Simulation summary

HSE06@PBE gives CsPbSnI₅ in Fmmm a calculated direct gap Eg,dir of 2.580 eV.

HSE06@PBE gives HfZr₂O₆ in C2 (uniaxial ε_[001] = -3%, ε⊥ = 0) a calculated direct gap Eg,dir of 6.239 eV.

DFT (r2SCAN) predicts that La3ScO6 in R3 has a calculated direct gap Eg,dir of 4.234 eV.

HSE06@PBE predicts that Zn₂Al₂O₅ in P6₃/mmc has a calculated direct gap Eg,dir of 4.045 eV.

hybrid DFT (HSE06) predicts that Na₆SbPTe₈ in Amm2 has a calculated direct gap Eg,dir of 0.439 eV.

HSE06@PBE predicts that a nanosheet of Bi₃SbTe₆ has a calculated direct gap Eg,dir of 1.602 eV.

hybrid DFT (HSE06) predicts that a nanosheet of lead selenide (in-plane uniaxial ε = +1%, ⊥ shortest lattice translation) has a calculated direct gap Eg,dir of 1.687 eV.

rSCAN predicts that hydrogen in Cmmm has a calculated direct gap Eg,dir of 9.224 eV. As measured, H2 (solid, P63/mmc) has a band gap of 15.0 eV (solid molecular hydrogen).

DFT (PBE) predicts that Pb₂HfZrO₆ in P4/mmm has a calculated direct gap Eg,dir of 2.408 eV.

HSEsol predicts that Ba₂SnPbO₆ in P4/mmm (at a pressure of 2.5 GPa) (remark: doubtful: the step to a band edge, which was taken from another method's bands, may not hold here) has a calculated direct gap Eg,dir of 1.324 eV.

HSE06@PBE predicts that Cd₅ZnSSe₅ in Cm has a calculated direct gap Eg,dir of 1.459 eV.

HSE06@PBE gives RbKMg₂F₆ in P4/mmm (biaxial ε∥ = -1.6%, (001) plane) a calculated direct gap Eg,dir of 9.930 eV.